Computed values

Crystal	Space group	System	Method	Remark	Result
sphalerite ZnSe	-	[110] axis strained by +2.25%, remaining dimensions unchanged	Stillinger-Weber (force field)	-	strain energy per atom 3.786 meV/atom; uniaxial tensile stress (negative in compression) 2.423 GPa
RbTaSCl4	C2	+2% biaxial strain in the (010) plane	DFT-r2SCAN	-	strain energy per atom 1.398 meV/atom; mean in-plane stress (negative in compression) 0.374 GPa
LiTiRhPb	F-43m	[001] axis strained by +1%, remaining dimensions unchanged	PET-OMat-S (machine-learned potential)	-	strain energy per atom 0.745 meV/atom; uniaxial tensile stress (negative in compression) 1.457 GPa
Ga4BAs5	R3m	-0.5% [11-20] uniaxial strain	GFN1-xTB (tight binding)	-	strain energy per atom 0.135 meV/atom; uniaxial tensile stress (negative in compression) -0.407 GPa
PbSe2	Pa-3	+2.4% biaxial strain in (111), no Poisson relaxation	SevenNet-0 (machine-learned potential)	-	strain energy per atom 7.073 meV/atom; mean in-plane stress (negative in compression) 1.377 GPa
Pd5Sn	C2/m	+3% biaxial strain in (010), no Poisson relaxation	PET-OMat-S (machine-learned potential)	-	strain energy per atom 26.26 meV/atom; mean in-plane stress (negative in compression) 8.038 GPa
RbKBr2F2	Cmcm	+3% biaxial strain in the (100) plane, other dimensions held	PBEsol+D3(BJ)	-	strain energy per atom 9.572 meV/atom; mean in-plane stress (negative in compression) 1.973 GPa
HgPtCl6	C2/m	+1.5% [001] uniaxial strain	vdW-DF	-	strain energy per atom 0.451 meV/atom; uniaxial tensile stress (negative in compression) 0.345 GPa
orthorhombic VIr	-	-0.5% [100] uniaxial strain	SevenNet-l3i5 (machine-learned potential)	doubtful: it relaxed to a cell whose proportions differ from the given one's by over 8%	strain energy per atom 0.039 meV/atom; uniaxial tensile stress (negative in compression) -0.202 GPa
HfZrN2O	I4mm	+1.5% uniaxial strain along [110]	MACE-MPA-0 (machine-learned potential)	-	strain energy per atom 2.398 meV/atom; uniaxial tensile stress (negative in compression) 2.881 GPa
CdAl4As4S	R3m	+0.5% (10-10) biaxial strain	DFT-r2SCAN	-	strain energy per atom 0.523 meV/atom; mean in-plane stress (negative in compression) 0.715 GPa
CdZnSe2	P-4m2	-1% (001) biaxial strain	DFT-r2SCAN	-	strain energy per atom 1.025 meV/atom; mean in-plane stress (negative in compression) -0.598 GPa